Relaxed structures from a DFT study of interstitial H near the interface of Si3N4 on GaN(1-100)

They can include metastable forms and reference structures, such as a clean host or a free molecule. Learned potentials proposed many of the starting structures, and made any amorphous part.

A periodic cell (Ga80H19N150Si50, charge +1), relaxed in r2SCAN:
299
Lattice="12.7344 0 0 0 10.3688 0 -0.7444 -0.0573 24.4299" pbc="T T T"
Ga 4.691 2.416 0.437
Ga 7.785 2.593 0.444
Ga 10.932 2.434 0.507
N 4.579 4.462 0.505
Ga 1.464 2.529 0.646
N 1.424 9.615 0.618
N 10.799 4.454 0.725
N 1.29 4.586 0.684
N 7.691 4.609 0.698
N 10.841 9.695 0.692
Ga 1.273 7.698 0.893
Ga 10.825 7.735 0.922
Ga 4.56 7.759 0.924
N 4.736 9.696 0.859
Ga 7.712 7.72 0.962
N 7.768 9.658 0.983
N 12.541 1.929 1.547
N 9.339 1.955 1.543
Ga 3 5.142 1.471
Ga 12.538 10.344 1.504
N 3.094 1.937 1.591
N 6.253 1.997 1.58
Ga 12.387 5.149 1.603
Ga 3.031 10.348 1.625
Ga 9.354 0.019 1.737
Ga 6.111 5.132 1.687
Ga 9.268 5.143 1.739
Ga 6.222 0.062 1.797
N 2.908 7.086 1.751
N 6.101 7.067 1.842
N 12.412 7.103 1.845
N 9.281 7.081 1.88
Ga 12.517 2.53 3.421
Ga 3.028 2.55 3.433
Ga 9.338 2.564 3.442
N 3.009 4.516 3.371
N 12.526 9.742 3.42
Ga 6.185 2.579 3.454
N 6.124 4.519 3.516
N 12.461 4.495 3.455
N 2.978 9.724 3.472
N 9.312 4.506 3.552
Ga 2.971 7.78 3.556
Ga 6.135 7.761 3.621
Ga 9.305 7.762 3.648
Ga 12.446 7.802 3.606
N 6.167 9.722 3.591
N 9.357 9.723 3.556
Ga 1.372 5.298 3.851
Ga 1.376 -0.009 4.384
Ga 4.559 -0.004 4.448
Ga 10.956 -0.007 4.43
N 4.589 1.948 4.412
N 7.762 1.942 4.412
N 10.94 1.943 4.393
N 1.4 1.959 4.374
Ga 4.541 5.174 4.441
Ga 7.764 -0.006 4.476
Ga 7.718 5.161 4.467
Ga 10.905 5.162 4.472
N 1.354 7.103 4.451
N 4.521 7.121 4.498
N 7.712 7.111 4.533
N 10.903 7.111 4.537
H 1.397 5.079 5.716
N 1.375 9.691 6.223
Ga 1.387 2.523 6.251
Ga 4.573 2.573 6.271
Ga 7.751 2.57 6.274
Ga 10.935 2.556 6.266
N 4.544 4.528 6.278
N 7.723 4.517 6.293
N 10.918 4.509 6.301
Ga 1.363 7.732 6.316
Ga 4.546 7.763 6.327
Ga 7.721 7.757 6.349
N 4.545 9.715 6.271
N 7.753 9.71 6.287
N 10.952 9.705 6.264
Ga 10.9 7.75 6.352
N 1.381 4.473 6.527
Ga 6.151 -0.008 7.174
N -0.197 1.917 7.197
N 2.975 1.932 7.195
N 6.157 1.946 7.212
N 9.347 1.928 7.197
Ga 9.304 5.145 7.237
Ga 6.147 5.164 7.234
N 2.953 7.108 7.23
N 6.126 7.117 7.248
N 9.306 7.097 7.249
N 12.506 7.091 7.226
Ga -0.197 10.328 7.199
Ga 2.953 10.343 7.188
Ga 9.352 10.343 7.182
Ga 12.444 5.149 7.306
Ga 3.043 5.169 7.322
N -0.182 9.682 9.03
N 2.958 9.713 9.016
N 6.152 9.725 8.978
N 9.344 9.68 8.986
Ga -0.195 2.526 9.074
Ga 2.987 2.574 9.059
Ga 6.165 2.593 9.077
Ga 9.345 2.552 9.06
N -0.227 4.478 9.096
N 3.003 4.523 9.12
N 6.145 4.537 9.067
N 9.293 4.5 9.069
Ga -0.245 7.731 9.063
Ga 9.283 7.728 9.087
Ga 2.952 7.763 9.066
Ga 6.134 7.771 9.085
Ga 4.571 0.032 9.881
Ga 7.756 -0.017 9.882
N 10.888 7.047 9.944
Ga 10.931 10.287 9.921
N 1.418 1.907 10.001
N 7.761 1.945 10.002
N 10.943 1.871 9.978
N 4.561 1.988 10.018
Ga 1.377 5.132 9.999
Ga 10.891 5.094 9.991
N 1.351 7.09 9.951
N 4.535 7.128 9.988
N 7.694 7.106 10.042
Ga 1.396 10.322 10.007
Ga 4.597 5.177 10.059
Ga 7.71 5.156 10.056
N 7.758 9.683 11.644
N 4.614 9.778 11.648
N 10.946 9.583 11.695
Ga 10.972 2.453 11.842
N 10.892 4.394 11.777
N 1.404 4.466 11.808
Ga 10.828 7.644 11.772
Ga 1.293 7.734 11.762
Ga 4.489 7.823 11.794
Ga 1.458 2.522 11.852
Ga 7.801 2.597 11.871
Ga 4.568 2.671 11.889
N 7.659 4.548 11.912
N 4.616 4.617 11.909
Ga 7.65 7.761 11.906
N 1.43 9.69 11.86
Ga 6.226 0.049 12.552
N -0.306 6.959 12.635
Ga 9.358 10.145 12.63
N 6.176 1.969 12.658
Ga -0.24 4.96 12.726
N 2.854 7.103 12.707
N 9.381 1.733 12.797
N -0.098 1.845 12.757
Ga 9.327 4.96 12.808
Ga 2.942 5.171 12.782
N 9.269 6.943 12.774
Ga -0.231 10.242 12.762
Ga 3.138 10.335 12.775
N 6.002 7.37 12.941
N 3.034 1.928 12.982
Ga 6.126 5.301 13.061
H 6.169 2.144 13.665
N 3.841 9.171 14.149
H 11.955 9.884 14.144
Si 2.669 7.986 14.233
N 8.961 9.203 14.216
Si -0.299 7.421 14.303
N 9.292 3.88 14.382
N -0.319 4.035 14.357
N 3.162 4.348 14.428
Si 5.453 8.561 14.367
N 6.367 9.978 14.378
Si 9.578 2.191 14.52
Si -0.108 2.376 14.468
Si 9.279 7.547 14.453
N 1.056 8.452 14.614
Si 2.912 2.661 14.654
N 6.024 4.998 15.001
N 10.883 7.518 14.97
N 11.164 1.771 15.134
Si 7.872 10.047 15.193
N 1.4 2.143 15.396
N 0.29 6.281 15.414
Si 4.478 4.421 15.528
N 8.428 6.327 15.499
H 11.166 0.852 15.562
N 8.575 1.234 15.634
N 2.876 7.144 15.688
N 4.278 2.647 15.801
N 5.573 7.575 15.758
Si 9.179 4.685 15.865
Si -0.361 4.822 15.853
Si 6.767 6.314 16.04
H 10.94 7.293 15.957
Si 1.274 7.437 16.093
H 7.324 3.521 16.459
N 10.778 4.851 16.519
N 7.683 9.048 16.553
Si 4.193 7.112 16.691
H 6.706 8.816 16.701
N 2.231 0.105 16.888
N 8.247 3.566 16.892
N 4.261 5.369 16.989
Si 1.618 1.751 17.138
H 1.591 4.866 17.111
N 0.648 4.507 17.234
Si 8.644 1.888 17.303
Si 4.428 2.233 17.464
N 0.794 8.015 17.568
H 9.906 9.767 17.575
Si 1.038 9.717 17.842
N 6.616 6.255 17.897
N 12.044 9.947 17.935
N 4.787 0.593 18.026
Si 8.533 9.467 17.951
N 2.852 2.514 18.135
Si 10.864 5.345 18.127
N 3.843 8.096 18.078
Si 3.43 9.839 18.094
N 5.623 3.285 18.231
Si 5.376 5.088 18.245
N 7.741 0.667 18.314
N 0.235 2.003 18.266
N 10.1 2.119 18.276
N 10.901 7.04 18.3
Si 12.08 8.213 18.465
Si 11.5 1.05 18.698
Si 0.37 3.703 18.72
H 2.324 6.199 18.87
Si 6.21 0.269 19.028
N 9.333 5.135 18.978
N 8.459 8.08 18.967
N 11.579 4.225 19.245
N 2.086 9.848 19.231
Si 6.858 7.505 19.275
Si 9.962 3.522 19.407
Si 9.536 6.844 19.387
Si 3.419 7 19.409
N 6.039 9 19.415
N 4.763 5.853 19.7
Si 5.797 2.768 19.897
Si 2.764 2.881 19.852
N 1.573 4.165 19.911
H 7.509 4.352 19.88
N -0.149 8.361 20.077
H 5.313 8.924 20.123
N 11.044 0.455 20.358
N 6.016 1.174 20.508
N 4.316 3.264 20.5
Si 1.482 8.927 20.509
N 6.958 3.841 20.576
N 2.827 7.84 20.812
N 9.451 2.832 20.931
H 12.072 3.344 20.942
N 2.109 1.809 20.992
N 9.983 6.892 21.006
N 6.887 7.213 21.004
Si 4.784 4.799 21.098
H 10.713 6.2 21.202
Si 11.872 9.504 21.162
H 2.745 1.106 21.341
H 7.057 6.259 21.287
Si 10.618 1.707 21.548
Si 1.753 4.978 21.45
N -0.64 2.535 21.553
N 0.695 9.781 21.801
Si 8.021 3.235 21.866
N 3.352 5.221 21.865
Si 0.956 2.318 22.142
Si 5.888 1.011 22.289
N 1.154 6.39 22.344
Si 9.785 7.832 22.381
Si 6.933 8.264 22.434
H 11.556 3.89 22.466
Si 2.617 7.451 22.495
N 10.982 9.061 22.537
N 8.511 9.033 22.64
N 1.218 3.917 22.655
N 5.583 4.848 22.676
N 5.737 9.585 22.667
N 8.436 4.612 22.841
N 7.118 2.106 22.904
N 11.443 4.838 22.856
N 2.684 9.179 23.115
N 10.138 1.322 23.193
N 4.429 1.256 23.3
Si 0.323 5.196 23.398
Si 4.082 5.295 23.41
Si 9.828 10.022 23.379
Si 1.211 10.079 23.375
Si 6.987 5.338 23.518
Si 4.183 9.923 23.526
N 1.017 1.387 23.557
Si 9.935 5.162 23.551
N 9.891 6.823 23.729
N 3.73 6.918 23.685
N 6.887 7.034 23.651
H 0.017 6.828 24.072
H 6.966 9.858 24.426

A periodic cell (Ga80H19N150Si50, charge -1), relaxed in r2SCAN:
299
Lattice="12.7344 0 0 0 10.3688 0 -0.7444 -0.0573 24.4299" pbc="T T T"
Ga 4.685 2.439 0.439
Ga 10.941 2.459 0.523
Ga 7.786 2.606 0.452
N 4.587 4.473 0.465
N 1.418 9.629 0.596
Ga 1.464 2.553 0.651
N 10.801 4.465 0.699
N 1.283 4.604 0.652
N 7.69 4.62 0.687
N 10.834 9.708 0.679
N 4.742 9.706 0.842
Ga 1.268 7.712 0.895
Ga 10.821 7.745 0.916
Ga 4.56 7.766 0.91
Ga 7.709 7.726 0.964
N 7.769 9.665 0.977
N 12.546 1.941 1.545
N 9.34 1.964 1.539
Ga 2.984 5.156 1.48
Ga 12.537 10.362 1.509
N 3.092 1.944 1.582
N 6.252 2.004 1.573
Ga 12.411 5.165 1.627
Ga 3.031 10.363 1.624
Ga 9.355 0.027 1.739
Ga 6.095 5.131 1.685
Ga 9.279 5.144 1.738
N 2.914 7.111 1.71
Ga 6.22 0.068 1.796
N 6.099 7.072 1.829
N 12.401 7.126 1.817
N 9.278 7.085 1.872
N 3.042 4.519 3.289
Ga 3.018 2.582 3.438
Ga 9.344 2.572 3.449
Ga 12.531 2.565 3.44
N 12.449 4.505 3.41
N 12.511 9.762 3.403
Ga 6.178 2.587 3.457
N 6.128 4.522 3.515
N 9.31 4.509 3.55
Ga 2.952 7.782 3.529
N 2.99 9.739 3.456
Ga 6.125 7.754 3.618
Ga 9.31 7.756 3.647
Ga 12.457 7.808 3.586
N 6.168 9.72 3.584
N 9.355 9.721 3.551
Ga 1.402 5.224 4.178
Ga 4.555 -0.005 4.442
Ga 10.959 -0.005 4.425
N 1.403 1.948 4.405
N 4.59 1.945 4.411
N 7.762 1.937 4.41
N 10.939 1.942 4.398
Ga 4.499 5.158 4.419
N 1.347 7.208 4.397
Ga 1.375 10.344 4.381
Ga 7.762 -0.011 4.471
Ga 10.941 5.148 4.455
Ga 7.716 5.157 4.462
N 4.514 7.114 4.479
N 7.71 7.109 4.526
N 10.905 7.104 4.521
H 1.423 4.66 5.854
N 1.375 9.675 6.235
Ga 1.388 2.445 6.324
Ga 10.94 2.543 6.269
Ga 4.568 2.559 6.268
Ga 7.75 2.562 6.271
N 4.54 4.513 6.282
N 7.724 4.509 6.294
N 10.922 4.497 6.307
Ga 1.364 7.694 6.266
Ga 4.537 7.734 6.308
Ga 7.719 7.745 6.341
Ga 10.907 7.724 6.337
N 4.553 9.688 6.264
N 7.753 9.7 6.286
N 10.943 9.679 6.259
N 1.378 4.295 6.859
N 3.013 1.867 7.223
N 6.161 1.934 7.215
N 9.342 1.917 7.202
N 12.501 1.852 7.226
Ga 6.139 5.149 7.224
Ga 9.31 5.131 7.228
N 2.95 7.086 7.23
N 6.125 7.103 7.245
N 9.305 7.084 7.248
N 12.508 7.069 7.226
Ga -0.205 10.283 7.2
Ga 2.962 10.298 7.189
Ga 6.147 10.348 7.165
Ga 9.355 10.331 7.175
Ga 3.03 5.14 7.339
Ga 12.455 5.12 7.33
N -0.186 9.655 9.046
N 2.961 9.686 9.031
N 6.152 9.716 8.98
N 9.342 9.672 8.989
Ga -0.201 2.522 9.07
Ga 9.344 2.542 9.056
Ga 2.991 2.57 9.054
Ga 6.163 2.583 9.071
N 6.149 4.527 9.073
N 9.286 4.491 9.076
Ga -0.243 7.706 9.053
Ga 2.949 7.737 9.056
Ga 9.283 7.719 9.077
Ga 6.131 7.762 9.073
N -0.265 4.47 9.155
N 3.036 4.516 9.175
Ga 4.568 0.022 9.876
Ga 7.755 -0.024 9.876
Ga 10.931 10.278 9.918
N 1.419 1.896 10.007
N 7.76 1.937 10.009
N 10.937 1.859 9.991
N 4.565 1.976 10.03
Ga 1.376 5.107 9.993
Ga 7.709 5.149 10.048
Ga 10.872 5.09 10.008
N 10.879 7.042 9.953
N 1.35 7.07 9.956
N 4.542 7.121 9.995
N 7.692 7.1 10.043
Ga 1.395 10.311 9.998
Ga 4.61 5.171 10.074
N 7.757 9.68 11.647
N 10.942 9.582 11.705
N 4.615 9.775 11.653
Ga 10.966 2.45 11.839
Ga 1.457 2.517 11.845
N 10.877 4.391 11.801
N 1.403 4.46 11.821
Ga 10.825 7.644 11.768
Ga 1.293 7.727 11.751
Ga 4.489 7.821 11.787
Ga 7.798 2.595 11.865
Ga 4.571 2.667 11.884
N 7.657 4.548 11.918
N 4.626 4.614 11.933
Ga 7.647 7.756 11.896
N 1.429 9.684 11.866
Ga 6.226 0.049 12.548
N -0.308 6.957 12.638
Ga 9.354 10.144 12.63
N 6.178 1.967 12.664
Ga -0.244 4.955 12.721
N 2.854 7.101 12.71
N 9.376 1.731 12.806
N -0.1 1.845 12.762
Ga 9.319 4.959 12.815
Ga 2.943 5.166 12.779
N 9.264 6.944 12.78
Ga -0.232 10.241 12.759
Ga 3.136 10.333 12.771
N 6.001 7.372 12.947
N 3.035 1.926 12.989
Ga 6.128 5.298 13.064
H 6.171 2.143 13.67
H 11.966 9.892 14.149
Si 2.668 7.986 14.229
N 3.839 9.172 14.155
N 8.964 9.208 14.226
Si -0.301 7.421 14.301
N 9.283 3.88 14.393
N -0.322 4.036 14.361
N 3.156 4.353 14.435
Si 5.452 8.56 14.36
N 6.365 9.978 14.378
Si 9.574 2.192 14.521
Si -0.111 2.377 14.466
Si 9.277 7.551 14.452
Si 2.91 2.663 14.65
N 1.055 8.451 14.617
N 6.026 4.999 15.01
N 10.882 7.52 14.972
N 11.161 1.775 15.14
Si 7.868 10.05 15.194
N 1.399 2.147 15.397
N 0.286 6.284 15.418
Si 4.476 4.424 15.529
N 8.427 6.331 15.505
H 11.164 0.852 15.558
N 8.572 1.238 15.639
N 2.873 7.144 15.686
N 4.279 2.65 15.798
N 5.572 7.578 15.757
Si 9.176 4.688 15.871
Si -0.363 4.823 15.851
Si 6.765 6.317 16.04
H 10.939 7.301 15.96
Si 1.273 7.44 16.091
H 7.321 3.529 16.481
N 10.777 4.857 16.518
N 7.675 9.056 16.556
Si 4.19 7.117 16.688
H 6.699 8.819 16.702
N 2.232 0.111 16.882
N 8.248 3.57 16.905
N 4.257 5.375 16.989
Si 1.619 1.758 17.136
H 1.591 4.865 17.102
N 0.648 4.508 17.229
Si 8.648 1.893 17.306
Si 4.428 2.239 17.46
N 0.796 8.021 17.565
H 9.903 9.771 17.568
Si 1.041 9.723 17.837
N 6.617 6.259 17.894
Si 8.531 9.474 17.949
N 12.047 9.955 17.928
N 4.79 0.598 18.016
N 2.853 2.519 18.131
Si 10.866 5.356 18.123
N 3.842 8.105 18.071
Si 3.432 9.847 18.09
N 5.626 3.292 18.218
Si 5.374 5.095 18.242
N 7.744 0.674 18.315
N 0.238 2.008 18.266
N 10.106 2.126 18.273
N 10.903 7.051 18.293
Si 12.084 8.221 18.464
Si 11.504 1.054 18.701
Si 0.375 3.71 18.72
H 2.327 6.212 18.866
Si 6.21 0.276 19.026
N 9.337 5.146 18.975
N 8.46 8.085 18.96
N 11.582 4.237 19.237
N 2.087 9.861 19.224
Si 6.859 7.51 19.275
Si 9.968 3.531 19.407
Si 9.539 6.853 19.386
Si 3.421 7.013 19.409
N 6.039 9.007 19.404
N 4.765 5.864 19.693
Si 5.806 2.776 19.887
Si 2.767 2.895 19.85
N 1.581 4.182 19.895
H 7.523 4.354 19.863
N -0.143 8.371 20.072
H 5.332 8.934 20.132
N 11.039 0.454 20.349
N 6.015 1.181 20.498
N 4.325 3.275 20.481
Si 1.486 8.947 20.511
N 6.972 3.841 20.555
N 2.835 7.86 20.804
N 9.456 2.841 20.923
N 2.126 1.829 21
H 12.063 3.38 20.957
N 9.991 6.911 20.997
N 6.888 7.226 20.999
Si 4.782 4.808 21.091
H 10.703 6.206 21.211
Si 11.871 9.51 21.162
H 7.009 6.268 21.29
H 2.799 1.188 21.401
Si 1.751 4.999 21.444
Si 10.621 1.714 21.543
N -0.633 2.534 21.512
N 0.692 9.799 21.795
Si 8.024 3.248 21.861
N 3.352 5.212 21.855
Si 0.954 2.34 22.135
Si 5.889 1.023 22.288
N 1.165 6.415 22.33
Si 9.779 7.846 22.376
Si 6.935 8.278 22.435
H 11.544 3.925 22.453
Si 2.62 7.481 22.495
N 10.98 9.07 22.531
N 1.191 3.943 22.628
N 5.594 4.873 22.647
N 8.51 9.051 22.622
N 5.739 9.598 22.654
N 8.434 4.632 22.818
N 11.434 4.878 22.816
N 7.119 2.119 22.891
N 2.684 9.205 23.097
N 10.141 1.333 23.18
N 4.429 1.271 23.284
Si 0.314 5.227 23.396
Si 4.09 5.31 23.396
Si 9.83 10.037 23.378
Si 1.208 10.102 23.374
N 1.016 1.412 23.546
Si 9.933 5.175 23.546
Si 6.991 5.35 23.512
Si 4.185 9.938 23.523
N 6.889 7.047 23.644
N 9.875 6.836 23.717
N 3.758 6.943 23.651
H 0.005 6.824 24.068
H 6.97 9.87 24.423

A periodic cell (Ga80H19N150Si50, net moment 1 μB), relaxed in r2SCAN:
299
Lattice="12.7344 0 0 0 10.3688 0 -0.7444 -0.0573 24.4299" pbc="T T T"
Ga 4.681 2.418 0.452
Ga 10.939 2.437 0.525
Ga 7.785 2.586 0.451
N 4.556 4.463 0.527
N 1.42 9.604 0.619
Ga 1.463 2.524 0.665
N 1.285 4.57 0.697
N 7.689 4.601 0.703
N 10.84 9.685 0.693
N 10.824 4.454 0.754
Ga 1.27 7.685 0.912
Ga 4.552 7.747 0.932
Ga 10.832 7.721 0.935
N 4.734 9.687 0.859
Ga 7.71 7.709 0.967
N 7.768 9.648 0.982
N 9.338 1.945 1.543
Ga 12.535 10.331 1.521
N 3.093 1.927 1.604
N 12.537 1.916 1.554
N 6.254 1.986 1.576
Ga 2.949 5.136 1.562
Ga 3.028 10.336 1.642
Ga 9.354 0.008 1.739
Ga 6.1 5.12 1.689
Ga 9.274 5.131 1.745
Ga 12.439 5.137 1.698
N 2.909 7.085 1.749
Ga 6.22 0.05 1.798
N 6.1 7.056 1.84
N 9.278 7.07 1.881
N 12.41 7.095 1.852
Ga 12.511 2.534 3.432
Ga 9.338 2.552 3.445
N 2.968 4.526 3.423
N 12.518 9.709 3.421
Ga 3.022 2.552 3.456
Ga 6.188 2.564 3.451
N 6.126 4.504 3.514
N 12.487 4.486 3.518
N 2.974 9.689 3.474
N 9.303 4.491 3.553
Ga 2.934 7.728 3.568
Ga 6.13 7.744 3.621
Ga 12.472 7.755 3.622
N 6.171 9.702 3.588
N 9.354 9.709 3.555
Ga 9.308 7.747 3.651
N 1.375 1.906 4.356
N 4.613 1.904 4.399
N 7.763 1.929 4.413
N 10.93 1.922 4.395
Ga 1.364 5.143 4.405
Ga 4.537 5.158 4.431
Ga 1.37 10.331 4.38
Ga 4.554 10.331 4.442
Ga 10.96 10.343 4.426
Ga 7.715 5.149 4.467
Ga 10.906 5.138 4.466
N 1.349 7.097 4.484
N 4.521 7.107 4.497
N 7.71 7.099 4.533
N 10.898 7.093 4.538
Ga 7.762 10.35 4.474
H 2.978 3.389 5.311
Ga 1.394 2.553 6.232
N 1.373 9.694 6.23
Ga 4.564 2.564 6.259
Ga 7.748 2.563 6.271
Ga 10.934 2.551 6.26
N 1.362 4.527 6.269
N 4.568 4.537 6.286
N 7.724 4.51 6.296
N 10.907 4.5 6.3
Ga 1.359 7.736 6.307
Ga 4.54 7.747 6.323
Ga 7.721 7.75 6.345
Ga 10.903 7.74 6.348
N 4.543 9.701 6.273
N 7.751 9.703 6.288
N 10.95 9.697 6.266
Ga 6.146 -0.015 7.167
N -0.196 1.917 7.187
N 2.973 1.91 7.213
N 6.153 1.94 7.21
N 9.344 1.921 7.197
Ga 9.311 5.139 7.23
Ga 12.504 5.139 7.208
Ga 2.963 5.158 7.214
Ga 6.15 5.165 7.235
N 2.948 7.108 7.227
N 9.305 7.092 7.25
N 12.504 7.093 7.225
Ga -0.194 10.331 7.19
Ga 2.948 10.332 7.184
Ga 9.353 10.337 7.176
N 6.128 7.116 7.25
Ga -0.192 2.532 9.05
Ga 2.981 2.578 9.045
N -0.214 4.483 9.039
Ga -0.245 7.725 9.048
N -0.183 9.68 9.027
N 2.958 9.704 9.018
N 6.15 9.725 8.979
N 9.343 9.678 8.986
Ga 6.161 2.59 9.068
Ga 9.344 2.55 9.052
N 2.983 4.528 9.056
N 6.146 4.533 9.068
N 9.292 4.498 9.068
Ga 9.284 7.724 9.081
Ga 2.95 7.751 9.052
Ga 6.131 7.77 9.08
Ga 4.565 0.031 9.874
Ga 7.755 -0.019 9.875
N 10.889 7.045 9.941
N 1.349 7.088 9.948
Ga 10.934 10.287 9.912
N 1.415 1.905 9.997
N 7.76 1.943 9.999
N 10.947 1.873 9.97
N 4.556 1.99 10.015
Ga 1.375 5.129 9.966
Ga 10.908 5.092 9.954
Ga 4.576 5.173 10.019
Ga 7.71 5.154 10.049
N 4.533 7.124 9.984
N 7.693 7.105 10.041
Ga 1.395 10.32 9.997
N 7.757 9.683 11.642
N 4.614 9.777 11.645
N 10.946 9.583 11.691
Ga 1.457 2.522 11.839
Ga 10.974 2.454 11.827
N 10.899 4.396 11.756
N 1.405 4.466 11.788
Ga 10.831 7.642 11.762
Ga 1.294 7.733 11.752
Ga 4.487 7.82 11.783
Ga 7.799 2.596 11.862
Ga 4.566 2.672 11.877
N 7.659 4.547 11.909
N 4.608 4.618 11.886
Ga 7.65 7.76 11.898
N 1.43 9.689 11.858
Ga 6.224 0.049 12.546
N -0.304 6.959 12.633
Ga 9.359 10.144 12.623
N 6.174 1.97 12.654
Ga -0.237 4.959 12.711
N 2.854 7.102 12.706
N 9.383 1.734 12.791
N -0.098 1.847 12.753
Ga 9.332 4.959 12.791
Ga 2.941 5.168 12.767
N 9.27 6.942 12.769
Ga -0.231 10.243 12.755
Ga 3.136 10.334 12.768
N 6 7.37 12.937
N 3.033 1.927 12.98
Ga 6.121 5.3 13.046
H 6.167 2.147 13.661
N 3.84 9.171 14.148
H 11.961 9.89 14.141
Si 2.669 7.985 14.23
N 8.964 9.203 14.213
Si -0.298 7.419 14.3
N 9.298 3.883 14.373
N -0.314 4.039 14.351
N 3.164 4.348 14.418
Si 9.279 7.546 14.447
Si 5.452 8.559 14.361
N 6.368 9.976 14.374
Si 9.58 2.192 14.512
Si -0.107 2.379 14.461
Si 2.911 2.661 14.649
N 1.055 8.451 14.614
N 6.021 4.998 14.994
N 10.883 7.515 14.966
N 11.165 1.777 15.131
Si 7.874 10.046 15.188
N 1.4 2.144 15.396
N 0.291 6.282 15.416
Si 4.476 4.422 15.524
N 8.426 6.327 15.496
H 11.168 0.858 15.558
N 8.577 1.235 15.629
N 2.876 7.147 15.689
N 4.274 2.65 15.803
N 5.573 7.576 15.756
Si 9.18 4.686 15.857
Si -0.359 4.822 15.85
Si 6.764 6.312 16.036
H 10.939 7.297 15.955
Si 1.274 7.44 16.093
H 7.326 3.519 16.449
N 10.778 4.851 16.515
N 7.685 9.049 16.549
Si 4.193 7.114 16.692
H 6.708 8.811 16.693
N 2.228 0.106 16.892
N 8.249 3.566 16.884
N 4.262 5.37 16.987
Si 1.617 1.753 17.14
H 1.589 4.864 17.112
N 0.647 4.504 17.234
Si 8.647 1.888 17.299
Si 4.425 2.236 17.468
N 0.793 8.016 17.568
H 9.904 9.768 17.574
Si 1.038 9.717 17.847
N 6.611 6.256 17.898
Si 8.531 9.467 17.95
N 12.043 9.947 17.937
N 4.785 0.594 18.025
N 2.849 2.515 18.14
Si 10.861 5.343 18.124
N 3.842 8.096 18.08
Si 3.429 9.839 18.098
N 5.623 3.286 18.233
Si 5.371 5.088 18.249
N 7.74 0.668 18.309
N 0.234 2.002 18.269
N 10.1 2.118 18.277
N 10.901 7.038 18.301
Si 12.08 8.211 18.468
Si 11.499 1.047 18.704
Si 0.371 3.703 18.725
H 2.323 6.2 18.862
Si 6.209 0.272 19.029
N 9.331 5.133 18.976
N 8.46 8.078 18.965
N 11.577 4.225 19.243
N 2.086 9.846 19.235
Si 6.859 7.506 19.277
Si 9.963 3.521 19.412
Si 9.536 6.841 19.391
Si 3.416 6.998 19.413
N 6.04 9.002 19.412
N 4.755 5.846 19.706
Si 5.8 2.77 19.903
Si 2.761 2.883 19.861
N 1.571 4.168 19.915
H 7.514 4.352 19.889
N -0.149 8.359 20.078
H 5.326 8.928 20.133
N 11.039 0.447 20.358
N 6.016 1.173 20.508
N 4.317 3.262 20.501
Si 1.481 8.928 20.517
N 6.964 3.837 20.582
N 2.822 7.834 20.815
N 9.454 2.83 20.934
N 2.116 1.811 21.007
H 12.07 3.353 20.961
N 9.977 6.885 21.01
N 6.88 7.213 21.003
Si 4.774 4.796 21.113
H 10.689 6.178 21.216
Si 11.868 9.498 21.167
H 7.026 6.256 21.288
H 2.777 1.145 21.384
N -0.635 2.523 21.543
Si 1.743 4.978 21.464
Si 10.619 1.702 21.553
N 0.69 9.78 21.806
Si 8.026 3.232 21.877
N 3.344 5.205 21.879
Si 0.955 2.317 22.153
Si 5.885 1.007 22.296
N 1.152 6.39 22.356
Si 9.78 7.822 22.39
Si 6.932 8.26 22.441
H 11.552 3.891 22.477
Si 2.615 7.45 22.505
N 10.978 9.052 22.537
N 8.509 9.028 22.641
N 1.204 3.916 22.661
N 5.576 4.842 22.686
N 5.735 9.581 22.667
N 7.118 2.099 22.904
N 8.442 4.602 22.857
N 11.441 4.839 22.859
N 2.681 9.18 23.112
N 10.138 1.316 23.194
N 4.426 1.253 23.302
Si 0.319 5.194 23.426
Si 4.069 5.287 23.431
Si 9.829 10.016 23.386
Si 1.207 10.075 23.385
Si 6.987 5.329 23.526
Si 4.18 9.919 23.533
N 1.016 1.385 23.565
Si 9.945 5.153 23.582
N 9.888 6.816 23.736
N 3.739 6.92 23.681
N 6.889 7.027 23.651
H 0.008 6.801 24.093
H 6.967 9.851 24.427
